When L12 LaTl3 in Pm-3m is calculated with GGA-PBEsol, the density of states within about 0.2 eV of the Fermi level is 0.488 states/eV per atom. When the (100) face of PNbS4 in I-4 (11.3 Å thick layer) is calculated with GGA-PBEsol (remark: doubtful: the cells may differ in a second way, such as a distortion that only some of them made, so their differences needn't come from the stated change), the calculated band gap is 0.88 eV. We ran SevenNet-0 (machine-learned potential) on the (110) face of anatase titania in I4_1/amd (4.0 Å thick layer) and found that its surface energy is 1.32 J/m². In the lab, TiO2 (anatase, I41/amd) shows a mean surface energy of 0.7 J/m². We ran revPBE on K10Au2AsP3 in P3m1 (remark: doubtful) and found that its hole mass (harmonic mean over directions) is 2.356 m_e. We ran AM05 on La2YScO6 in R3 and found that its volume is 14.4 Å³ per atom. We ran GGA-PBE on Li4SrB2O6 in P4_2/mnm and found that its density is 2.712 g/cm³, its mean distance to the nearest neighbour is 1.663 Å, its lattice constant a is 8.905 Å, its lattice constant c is 3.598 Å and its mean distance from Sr to its 6 nearest neighbours is 2.584 Å. When a freestanding sheet of BiSbSeTe2 in R3m (3L) is calculated with PBE+D3(BJ) (remark: doubtful), the electron affinity is 4.45 eV. When InAlSTe in C2 is calculated with GGA-PBE (remark: doubtful), the hole mass (harmonic mean over directions) is 0.522 m_e. We ran r2SCAN+rVV10 on a slab cut parallel to the (100) plane of LaNi2Si2 (slab thickness of about 8 Å, indexed in the ordered cell, La atoms nearest the surface replaced with Y) and found that its density of states within about 0.2 eV of the Fermi level is 0.643 states/eV per atom. When a slab cut parallel to the (111) plane of PdAu3 (thickness ≈ 9 Å, Cu substituted for the outermost Au) is calculated with LDA (VWN) (remark: doubtful), the density of states within about 0.2 eV of the Fermi level is 0.356 states/eV per atom. We ran GGA-PBE on MnPdSi in P-62m and found that its density of states within about 0.4 eV of the Fermi level is 0.451 states/eV per atom, its spin polarisation near the Fermi level is -50.08 % and its largest spin moment on one atom is 3.023 μB. We ran CHGNet 0.3.0 (machine-learned potential) on the (100) face of CuVOTe in P4/nmm (7.2 Å thick layer) and found that its surface energy is 0.32 J/m².